Calculated properties

low-density amorphous InGaZnO4 (5.24 g/cm³), Ga atom (bonded to 4 O at 1.83 to 1.85 Å), no defects, quench #6 by r2SCAN with semicore states (remark: such values missed their lab check; a learned potential made the glass) -> quadrupole coupling C_Q of ⁷¹Ga -15.7 MHz
BuOH adsorbed on Ru(0001), with a quarter layer of O in hcp hollows (2×2), adsorbed as the whole molecule, 0.99 per square nanometre by r2SCAN+rVV10 -> shortest bond from adsorbate O to surface Ru 2.24 Å, shortest hydrogen bond (O-H···O, from the adsorbate's H to the acceptor) 2.07 Å, largest change in C-O bond length on adsorption 0.032 Å, largest change in O-H bond length on adsorption 0.012 Å